crystal, symmetry, system, functional, remark, result
Fe2 Ni3 Pd2 Pt3, P1, -, r2SCAN-L, doubtful: it includes the strain energy of another functional's geometry, formation energy -0.1 eV per atom
MnAuO3, P21/m, "(100) surface, 17.8 Å film", DFT-HSE06, not the ground state, theoretical band gap 0.1 eV